gaseous Co(C12H28NP2Se2)2 (C12H28NP2Se2 has SMILES CC(C)P(=[Se])(N=P([Se-])(C(C)C)C(C)C)C(C)C), corresponding to the crystal of space group P-1 with a primitive cell of 2 formula units
functional: rev-vdW-DF2
dipole moment: 0.28 D
mean Co-Se bond length: 2.392 Å

gaseous WBr2Cl3
functional: ωB97X-D3(BJ)
dipole moment: 0.60 D

gaseous Si(CH3)3(OCH(CH2N(CH3)2)(CH3))
functional: ωB97X-D3(BJ)
dipole moment: 1.81 D

gaseous Cu2(C6H6F9O3P)4(O2CCF3)2 (C6H6F9O3P has SMILES FC(F)(F)COP(OCC(F)(F)F)OCC(F)(F)F), of the crystal in space group P21/c, Z = 2 (primitive cell), ordered model of a disordered structure
functional: rev-vdW-DF2
dipole moment: 1.84 D
lowest harmonic wavenumber: 4 cm-1
mean Cu-O bond length: 2.053 Å
mean Cu-P bond length: 2.208 Å

gaseous Ga(SiHClCH3)(CH3)2
functional: ωB97X-D3(BJ)
dipole moment: 2.40 D

gaseous Re(C5HMe4)O3 (C5HMe4 has SMILES Cc1c(C)c(C)[cH-]c1C), from the crystal with space group P21/c
functional: rev-vdW-DF2
dipole moment: 6.33 D
lowest harmonic wavenumber: 28 cm-1
mean Re-O bond length: 1.747 Å
mean Re-C bond length: 2.426 Å